[HSE] CdBH5 [C2/c]: mean Cd-site bond distance (CN = 2) = 1.836 Å